Simulation summary

HSE06+SOC predicts that holes in Hf₂ON₂ (I4/mmm, No. 139) has a thermopower at 900 K for a doping level of 1e+18 cm⁻³ of 773 μV K⁻¹, a thermopower at 900 K for a doping level of 1e+19 cm⁻³ of 575 μV K⁻¹, a thermopower at 900 K for a doping level of 1e+20 cm⁻³ of 376 μV K⁻¹ and a thermopower at 900 K for a doping level of 1e+21 cm⁻³ of 180 μV K⁻¹.
HSE06+SOC gives holes in Cd₂ZnSe₂S (Cmc2₁, No. 36) a thermopower at 900 K for a doping level of 1e+18 cm⁻³ of 669 μV K⁻¹, a thermopower at 900 K for a doping level of 1e+19 cm⁻³ of 472 μV K⁻¹, a thermopower at 900 K for a doping level of 1e+20 cm⁻³ of 281 μV K⁻¹ and a thermopower at 900 K for a doping level of 1e+21 cm⁻³ of 122 μV K⁻¹.